[DD-PBE0 on HSE06 geometries] aluminum nitride AlN, nearest-neighbor Ca_Al–V_N pair, charge -1, spin 1/2, about C1 symmetry, nucleus: Al with 4 N at 1.89 to 1.91 Å, 3.02 Å from the atom with the most spin: quadrupole coupling constant CQ(²⁷Al) = 1.71 MHz, N↑ − N↓ in the atom's Voronoi cell = 0.008 electrons